{"formula": "low-density a-InGaZnO4 (ρ = 4.75 g/cm³)", "case": "Zn atom (bonded to 4 O at 1.93 to 2.04 Å), pristine structure from quench run 4", "xc": "HSE06 on r2SCAN geometries", "remark": "such values missed their lab check; a learned potential made the glass", "C_Q (e²qQ/h) of ⁶⁷Zn [MHz]": 46.7}